Calculated properties

GGA-PBE gives the (11-20) face of Nb4C3 (R3m, #160) (6.2 Å film) a density of states within about 0.2 eV of the Fermi level of 0.745 states/eV per atom.